formula; system; method; remark; result
bare Ru(0001); reaction MoCp2H2 → MoH(C5H5)2* + H* (MoCp2H2 = bis(cyclopentadienyl)dihydridomolybdenum), 1.01 nm² cell; rev-vdW-DF2//r2SCAN+rVV10; "r2SCAN+rVV10 missed its lab check on barriers; a higher saddle may lie on the way; a lower path may exist; a structure isn't fully relaxed"; transition-state energy (relative to the separated reactants) -2.11 eV
amorphous SiO2 with 4.1 OH/nm²; "reaction [CHO2]* + HfCl4 → Cl* + [CHO2]HfCl3 at a full inhibitor layer of HCOOH (bound by HCOOH + OH* → CHO2* + H2O; 4.1 per nm²), less one molecule per cell,, slab cell with a surface area of 1.45 nm²"; optB88-vdW//r2SCAN+rVV10; "not checked against measurements; an unconfirmed saddle; one patch of a glass that a learned potential made; the slab has a lower form"; "transition-state energy (relative to the separated reactants) -0.40 eV; activation barrier (from the adsorbed state) 0.65 eV"
hydrogenated amorphous silicon carbonitride (a-SiCN:H, 39 at.% H, Si36N22C28H54 cell); reaction Si-N + H2S → Si-SH + H-N of one molecule with one Si-N bond, minimum over the sampled bonds of this type; rev-vdW-DF2 on r2SCAN+rVV10 geometries; "barely checked against measurements; the glass is a bond-switching model; probably about 0.2 eV too low, to judge by coupled cluster on molecules; not counting bonds whose product is barely a minimum; the attacked bond doesn't fully break; a higher saddle may lie on the way"; transition-state energy (relative to the free gas and the empty glass) 0.11 eV
amorphous HfO2 with 6.7 OH/nm²; "reaction O-[C6H11]* + Hf(NMe2)4 → O-Hf(NMe2)3* + [C6H11]NMe2 (Hf(NMe2)4 = tetrakis(dimethylamido)hafnium) at a full inhibitor layer of 3-hexyne (bound by hexyne + H* → C6H11*; 2.5 per nm²), slab cell with a surface area of 1.19 nm²"; optB88-vdW//r2SCAN+rVV10; "not checked against measurements; an unconfirmed saddle; one patch of a glass that a learned potential made"; "transition-state energy (relative to the separated reactants) 0.42 eV; activation barrier (from the adsorbed state) 1.44 eV"